First-principles data

DFT-r2SCAN gives Ca5Ga2N4 (Cmce) an rms vibrational amplitude of calcium along a single axis at T = 298 K of 0.089 angstrom, an rms vibrational amplitude of gallium along a single axis at T = 298 K of 0.086 angstrom and an rms vibrational amplitude of nitrogen along a single axis at T = 298 K of 0.082 angstrom.
r2SCAN+rVV10 predicts that MgHgSn2As4 (I-4) has an rms vibrational amplitude of magnesium along a single axis at T = 298 K of 0.128 angstrom, an rms vibrational amplitude of mercury along a single axis at T = 298 K of 0.159 angstrom, an rms vibrational amplitude of tin along a single axis at T = 298 K of 0.108 angstrom and an rms vibrational amplitude of arsenic along a single axis at T = 298 K of 0.113 angstrom.